Computed values

Ag2Cu3NiAl2 (R3m), at 3 GPa; DFT-r2SCAN; average DOS within approximately ±0.2 eV of the Fermi level 0.300 states/eV per atom
CdHgZnSe3 (P3m1); DFT-PBE; bulk modulus B 47 GPa
ordered In₀.₅Ga₀.₅Sb (P3m1); SevenNet-l3i5 (machine-learned potential) (remark: without LO-TO splitting); highest-frequency Γ mode without LO–TO splitting 175 cm⁻¹
rock-salt AgCl (Fm-3m), on the lattice of NaCl; HSE06@PBE; computed Eg 2.38 eV; vs expt.: unstrained AgCl (Fm-3m): band gap = 3.25 eV (0 K, indirect)
Sr₂SnTiO₆ (Fm3̄m); DFT-PBE; computed minimum direct band gap 3.250 eV
Ba₃Al₃SiGe₂ (R32); DFT-PBE; unit cell dimension a 7.549 angstrom; cell length c 15.51 angstrom; D_calc 4.335 g/cm^3; average nearest-neighbor distance 2.867 angstrom
Fe₂Co₃Ni₃ (Pmmm); EAM (force field); GH 60.39 GPa; isotropic Young's modulus in the Voigt–Reuss–Hill (VRH) scheme 161.0 GPa
Fe₄CoNi (Pm), [100], [010] shear strain component = +4.5%; vdW-DF-C09; magnetic moment 2.05 Bohr magnetons per atom